Computed values

Compound	Space group	Method	Result
Co2In5Ti4	P2/m	r2SCAN meta-GGA	5p-projected electron count per In site in the occupied bands 2.3; mean energy of the filled indium 5p states measured from the Fermi level -3.25 eV
InRh2	Pnma	r2SCAN meta-GGA	4d-projected electron count per Rh site in the occupied bands 8.3; mean energy of the filled rhodium 4d states measured from the Fermi level -2.14 eV; 5s-projected electron count per In site in the occupied bands 1.0; mean energy of the filled indium 5s states measured from the Fermi level -6.43 eV; 5p-projected electron count per In site in the occupied bands 2.0; mean energy of the filled indium 5p states measured from the Fermi level -3.59 eV
Ca2Ga3Ni4Sn	P-4m2	r2SCAN meta-GGA	3d-projected electron count per Ni site in the occupied bands 9.0; mean energy of the filled nickel 3d states measured from the Fermi level -1.81 eV; 4s-projected electron count per Ga site in the occupied bands 1.4; mean energy of the filled gallium 4s states measured from the Fermi level -6.60 eV; 4p-projected electron count per Ga site in the occupied bands 2.6; mean energy of the filled gallium 4p states measured from the Fermi level -2.77 eV
Ni4Sn2YZn	R-3m	r2SCAN meta-GGA	4d-projected electron count per Y site in the occupied bands 2.2; mean energy of the filled yttrium 4d states measured from the Fermi level -2.15 eV; 3d-projected electron count per Ni site in the occupied bands 9.0; mean energy of the filled nickel 3d states measured from the Fermi level -1.84 eV; 3d-projected electron count per Zn site in the occupied bands 10; mean energy of the filled zinc 3d states measured from the Fermi level -7.54 eV
Ag4La3Si4	Immm	r2SCAN meta-GGA	5d-projected electron count per La site in the occupied bands 2.2; mean energy of the filled lanthanum 5d states measured from the Fermi level -2.40 eV; 4f-projected electron count per La site in the occupied bands 0.2; mean energy of the filled lanthanum 4f states measured from the Fermi level -1.80 eV; 4d-projected electron count per Ag site in the occupied bands 9.7; mean energy of the filled silver 4d states measured from the Fermi level -5.10 eV
O3SeY3	R-3	r2SCAN meta-GGA	4d-projected electron count per Y site in the occupied bands 1.4; DOS-weighted average of E − E_VBM over occupied Y 4d states -4.86 eV; 2p-projected electron count per O site in the occupied bands 4.9; DOS-weighted average of E − E_VBM over occupied O 2p states -5.29 eV; 4p-projected electron count per Se site in the occupied bands 4.8; DOS-weighted average of E − E_VBM over occupied Se 4p states -3.83 eV
LiNH2SO3	Pca21	r2SCAN meta-GGA	2p-projected electron count per O site in the occupied bands 4.9; DOS-weighted average of E − E_VBM over occupied O 2p states -2.83 eV
Mn6NiRh5	Immm	r2SCAN meta-GGA	3d-projected electron count per Mn site in the occupied bands 5.5; mean energy of the filled manganese 3d states measured from the Fermi level -2.57 eV; 3d-projected electron count per Ni site in the occupied bands 8.8; mean energy of the filled nickel 3d states measured from the Fermi level -2.19 eV; 4d-projected electron count per Rh site in the occupied bands 8.5; mean energy of the filled rhodium 4d states measured from the Fermi level -2.59 eV
Co4Ga9La11	Cmmm	r2SCAN meta-GGA	4s-projected electron count per Ga site in the occupied bands 1.2; mean energy of the filled gallium 4s states measured from the Fermi level -5.98 eV; 4p-projected electron count per Ga site in the occupied bands 2.0; mean energy of the filled gallium 4p states measured from the Fermi level -1.65 eV
C6H4BrNO	P21/c	r2SCAN+rVV10	2p-projected electron count per N site in the occupied bands 3.5; DOS-weighted average of E − E_VBM over occupied N 2p states -3.63 eV; 4p-projected electron count per Br site in the occupied bands 5.0; DOS-weighted average of E − E_VBM over occupied Br 4p states -2.03 eV
CrO8Re2	C2/m	r2SCAN+U+rVV10	3d-projected electron count per Cr site in the occupied bands 4.2; DOS-weighted average of E − E_VBM over occupied Cr 3d states -2.96 eV; 5d-projected electron count per Re site in the occupied bands 3.9; DOS-weighted average of E − E_VBM over occupied Re 5d states -7.61 eV; 2p-projected electron count per O site in the occupied bands 4.7; DOS-weighted average of E − E_VBM over occupied O 2p states -5.58 eV
K2Zn(SeO4)2·6H2O	P21/c	r2SCAN meta-GGA	4p-projected electron count per Se site in the occupied bands 1.4; DOS-weighted average of E − E_VBM over occupied Se 4p states -4.92 eV; 2p-projected electron count per O site in the occupied bands 5.0; DOS-weighted average of E − E_VBM over occupied O 2p states -2.62 eV
CoCuS4	P2/m	r2SCAN meta-GGA	3d-projected electron count per Cu site in the occupied bands 9.6; mean energy of the filled copper 3d states measured from the Fermi level -2.78 eV; 3d-projected electron count per Co site in the occupied bands 7.7; mean energy of the filled cobalt 3d states measured from the Fermi level -2.06 eV; 3p-projected electron count per S site in the occupied bands 4.4; mean energy of the filled sulfur 3p states measured from the Fermi level -4.81 eV
B2CNi2Th	I4/mmm	r2SCAN meta-GGA	2p-projected electron count per B site in the occupied bands 2.5; mean energy of the filled boron 2p states measured from the Fermi level -4.64 eV; 2p-projected electron count per C site in the occupied bands 3.2; mean energy of the filled carbon 2p states measured from the Fermi level -4.93 eV
Al4GaMg	Cmmm	r2SCAN meta-GGA	4s-projected electron count per Ga site in the occupied bands 1.3; mean energy of the filled gallium 4s states measured from the Fermi level -5.83 eV; 4p-projected electron count per Ga site in the occupied bands 2.4; mean energy of the filled gallium 4p states measured from the Fermi level -3.63 eV; 3p-projected electron count per Al site in the occupied bands 2.2; mean energy of the filled aluminum 3p states measured from the Fermi level -4.29 eV
BiF6K2Tl	R3	r2SCAN meta-GGA	3p-projected electron count per K site in the occupied bands 6.0; DOS-weighted average of E − E_VBM over occupied K 3p states -11.36 eV; 6s-projected electron count per Tl site in the occupied bands 1.9; DOS-weighted average of E − E_VBM over occupied Tl 6s states -2.41 eV; 6p-projected electron count per Tl site in the occupied bands 0.4; DOS-weighted average of E − E_VBM over occupied Tl 6p states -3.04 eV